HSE06 run on SrNiPdP2 (I-4m2) finished: computed E_g = 0.00 eV
HSE06 run on ZrAt2Br (Cmcm) finished: computed E_g = 0.00 eV
r2SCAN run on Pt2SbS4 (I41/a) finished: computed E_g = 0.00 eV
HSE06 run on HgSiSe2 (I4/mcm) finished: computed E_g = 0.00 eV
HSE06 run on Li4SmDy3S8 (R-3m) (remark: 4f levels left out) finished: computed E_g = 2.79 eV
HSE06 run on Cs2Se2O5 (Cm) finished: computed E_g = 4.92 eV
HSE06 run on Li2SnVBr6 (R3) finished: computed E_g = 3.52 eV
r2SCAN run on HfTa3Co2 (Fmm2) finished: computed E_g = 0.00 eV
HSE06 run on LiFeN (Pnma) finished: computed E_g = 0.82 eV
HSE06 run on TaNb4S8 (P63/mmc) finished: computed E_g = 0.00 eV
r2SCAN run on LaMg9Pd2 (I41/amd) finished: computed E_g = 0.00 eV
HSE06 run on CaAg6Sn2 (P4/mmm) finished: computed E_g = 0.00 eV